Simulation summary

PW91 gives orthorhombic ordered Mg7Al0.5Ga0.5 [Amm2] (remark: doubtful: it includes the strain energy of another functional's geometry) an E_f of 0.0 eV atom⁻¹.